Calculated properties

At the r2SCAN level, a (210)-oriented surface of PtTi6Sb (space group Pm-3, cubic) shows a specific surface energy of 1.9 J m⁻².
According to r2SCAN, a (121)-oriented surface of orthorhombic perovskite LuNdO3 has a specific surface energy of 1.3 J m⁻².
At the r2SCAN+rVV10 level, a (210)-oriented surface of alpha-P4S3 shows a specific surface energy of 0.1 J m⁻².
At the r2SCAN level, a (101)-oriented surface of OsHfSi (space group Ima2, orthorhombic) shows a specific surface energy of 2.3 J m⁻².
According to r2SCAN, the (10-10) surface of GdAl3 (space group P63/mmc) has a specific surface energy of 1.2 J m⁻².
At the r2SCAN+rVV10 level, a (101)-oriented surface of CuK2Cl5 (space group I4mm, tetragonal) shows a specific surface energy of 0.2 J m⁻².
At the r2SCAN+rVV10 level, a (100)-oriented surface of TlLa3O (space group Pm-3m, cubic) shows a specific surface energy of 1.1 J m⁻².
At the r2SCAN+rVV10 level, a (110)-oriented surface of defect chalcopyrite Ga2CdTe4 (space group I-4, tetragonal) (remark: may be polar) shows a specific surface energy of 0.5 J m⁻².
At the r2SCAN level, a (101)-oriented surface of Mn2CaF6 (space group P42/mnm, tetragonal) shows a specific surface energy of 0.6 J m⁻².
At the r2SCAN level, a (001)-oriented surface of Ga5CoU (space group P4/mmm, tetragonal) shows a specific surface energy of 1.4 J m⁻².
At the r2SCAN level, a (011)-oriented surface of BiSc4Se2 (space group Cmcm, orthorhombic) shows a specific surface energy of 0.9 J m⁻².
At the r2SCAN+rVV10 level, a (100)-oriented surface of NbRuO4 (space group I41md, tetragonal) shows a specific surface energy of 1.3 J m⁻².
At the r2SCAN level, a (310)-oriented surface of Ir3Ni7 (space group C2/m, monoclinic) shows a specific surface energy of 2.4 J m⁻².
According to r2SCAN, a (111)-oriented surface of AlPt4Fe3 (space group Pmmm, orthorhombic) has a specific surface energy of 1.9 J m⁻².
At the r2SCAN level, the (0001) surface of Ba3Sb2O8 (space group R-3m) shows a specific surface energy of 0.7 J m⁻².
At the r2SCAN+rVV10 level, a (010)-oriented surface of RuC4O4 (space group Ibam, orthorhombic) shows a specific surface energy of 0.1 J m⁻².
According to r2SCAN, the (112) surface of MgAu2 (space group I4/mmm) has a specific surface energy of 0.9 J m⁻².
At the r2SCAN level, a (310)-oriented surface of Zr4HfN (space group C2/c, monoclinic) shows a specific surface energy of 2.0 J m⁻².
At the r2SCAN level, a (010)-oriented surface of Lu8Y7TiO32 (space group P1, triclinic) shows a specific surface energy of 1.3 J m⁻².
At the r2SCAN level, the (10-1) surface of Ca3Ga2P4 (space group C2/c) shows a specific surface energy of 0.6 J m⁻².
At the r2SCAN level, a (10-11)-oriented surface of FeNi8Tl7Na8F48 (space group P312, trigonal) shows a specific surface energy of 0.5 J m⁻².
At the r2SCAN+rVV10 level, a (20-1)-oriented surface of Hg4SiSe6 (space group Cc, monoclinic) (remark: perhaps lowered by a distortion) shows a specific surface energy of 0.4 J m⁻².
According to r2SCAN, a (001)-oriented surface of Zn3Sb2O8 (space group C2/c, monoclinic) has a specific surface energy of 0.9 J m⁻².
At the r2SCAN level, the (102) surface of Mg2HgCdS4 (space group I-42m) shows a specific surface energy of 0.5 J m⁻².